formula	space group	case	functional	volume per atom [Å³ per atom]
SnPtO4	Cmmm, #65	-	r²SCAN	12
Nb4CN3	Fmm2, #42	-	HSE	11
gallium tantalate	Cmmm, #65	+3% uniaxial strain along [010]	MS2	11
OsGaIn	I4mm, #107	-	GGA-PBEsol	16
Al3Ga2PAs4	Imm2	at 0.5 GPa	PET-OMAD-S (machine-learned potential)	22
BaPbTi2O6	Pmm2	-	GGA-PBEsol	13
TiRh2Al3	P4/mmm, #123	+0.75% biaxial strain in the (001) plane	HISS	14
TiCu2	Cmcm, #63	-	r²SCAN	13
Hf3Al2B4	R32, #155	-0.8% uniaxial strain along [1-100]	LDA	12
Tl2ICl	Amm2	-1% biaxial strain in the (001) plane	LDA	31
Fe3Al2Pb	P-3m1	-	PET-OMat-S (machine-learned potential)	14
Ga4P3As	P3m1, #156	-	optB86b-vdW	21